Calculated properties

1. hexagonal MnAl₅ in P6̄2m, +1.5% biaxial strain parallel to (0001), zero out-of-plane strain: PET-OMat-S (machine-learned potential) strain-induced change in total energy 4.526 meV atom⁻¹, mean in-plane stress σ_∥ (positive = tensile) 3.501 GPa
2. trigonal Mn₆N in P3̄1m, +1.6% biaxial strain parallel to (0001): PBEsol atomic volume 10 Å³/atom